* amorphous phase of InGaZnO4 (3 K/ps quench), O atom (bonded to 3 In and 1 Ga; 2.52 Å from the defect) at an O vacancy holding one H (charge -1; as H on metal; the missing O was bonded to 2 In, 1 Ga and 1 Zn; nearest metals In at 1.3 Å, In at 2.1 Å, Ga at 2.3 Å, Zn at 2.7 Å and Ga at 3.4 Å): r2SCAN meta-GGA (remark: not checked against measurements; a learned potential made the glass; metals trap two of the electrons, and in HSE06 such forms are almost never as stable as charge +1; without the cell's charged background, about 0.2 eV higher per unit of positive charge; with the core hole its sign may differ) initial-state O 1s binding-energy shift (relative to its element's mean in the defect-free film) 0.71 eV, initial-state O 1s binding-energy shift (relative to the same atom without the defect) 0.30 eV